[HSE06] ordered Sn0.5Si3.5Ge3C in Imm2, #44, neutral point defect Va_{Si} (next to 2 C and 2 Ge), 32-site supercell: density of states within about 0.4 eV of the Fermi energy = 0.193 states/eV per atom
[SevenNet-l3i5 (machine-learned potential)] Ir3Se2Te4 in C2/m: bulk modulus B = 81 GPa
[r2SCAN] ordered Mg0.25Zn0.75Se0.25Te0.75 in Pmm2, #25, neutral point defect Zn_{Mg}, 32-atom supercell, referenced to the pure elements: defect formation energy = 1.1 eV
[HSE06+D3] Na2HfI6 in R-3, #148, free-standing 2D crystal, layer count 2: cleavage energy = 0.1 J m-2
[PET-OMat-S (machine-learned potential)] NbPdSi in P-62m, #189: single-crystal elastic constant C44 = 116.1 GPa, Poisson's ratio (Hill) = 0.324, longitudinal acoustic velocity (polycrystalline average) = 5.908 km s⁻¹, aggregate shear-wave velocity VS = 3.017 km s⁻¹, Debye temperature (elastic) = 404.3 K
[PET-OMat-S (machine-learned potential)] Cr2HfVN4 in R3m, #160: polycrystalline shear modulus in the Voigt-Reuss-Hill approximation = 96.43 GPa, aggregate Young's modulus Y (VRH) = 249.6 GPa, single-crystal elastic constant C11 = 354.2 GPa, single-crystal elastic constant C12 = 141.2 GPa, single-crystal elastic constant C13 = 128.5 GPa, single-crystal elastic constant C33 = 317.0 GPa
[HSE12] LaIr2Al3 in Cmcm, (110) surface, 18.5 Å film: density of states within about 0.2 eV of the Fermi energy = 0.368 states/eV per atom
[r2SCAN] TiCoAl2(11-20) surface in R-3m, #166, 6.9 Å slab: magnetic moment per atom = 0.6 μ_B/atom
[r2SCAN] MnRhAsO in P4/nmm, #129, point defect N_{O}, 1 in every 8 substituted: density of states within about 0.4 eV of the Fermi energy = 0.238 states/eV per atom, net μ_spin per cell = 0.003 μB, maximum site-projected spin moment = 3.992 μB
[HSE06] Hf5CN4 in C2/m, (110) surface, 12.1 Å film (remark: doubtful: it includes the strain energy of another functional's geometry): surface energy per unit area = 2.8 J m-2
[r2SCAN+D3(BJ)+SOC] AcFBrI in R3m, sheet, 3 layers: electron effective mass = 0.57 m_e
[N12-SX] MgBe2Zn2S5 in R3m: calculated minimum direct energy gap = 4.183 eV, directionally averaged hole effective mass (harmonic mean) = 0.572 m_e